DFT results

| Formula | Space group | Case | Theory | Remark | Surface energy [J/m2] |
|---|---|---|---|---|---|
| Rb3W2N5 | I41 | (101) slab | r²SCAN | may be polar | 0.82 |
| Ti2Ta3Mo4 | P-3m1 | (10-13) surface | r²SCAN | - | 2.61 |
| BaCaTi2O6 | Amm2 | (100) slab | r²SCAN | - | 1.10 |
| LaSbS3 | Pna21 | (001) surface | r²SCAN | - | 0.34 |
| K2TaNiSe4 | C2/c | (001) slab | r²SCAN+rVV10 | - | 0.19 |
| Sc2Cu17 | R-3m | (11-23) slab | r²SCAN | - | 1.63 |
| Ruddlesden–Popper Sr4V3O10 | - | (001) slab | r²SCAN | - | 0.71 |
| La2Cu7Al3 | P2/m | (001) slab | r²SCAN | - | 1.27 |
| Pb16Zr12Ti3OsO48 | P1 | (1-10) slab | r²SCAN | - | 1.08 |
| NaHf4N5 | Immm | (105) slab | r²SCAN | - | 1.48 |
| AcHf2N3 | P-3m1 | (01-12) surface | r²SCAN | - | 1.20 |
| Sc2SbSe | Pmmn | (012) slab | r²SCAN+rVV10 | - | 1.08 |
| arsenopyrite-type FeAsSe | - | (001) slab, treated as non-magnetic | r²SCAN | - | 1.01 |
| La16RhSi11 | P-4 | (100) slab | r²SCAN | - | 0.94 |
| Ca7PdF16 | R-3m | (10-10) slab | r²SCAN | - | 0.84 |
| Zr3P | P42/n | (411) slab | r²SCAN | - | 1.85 |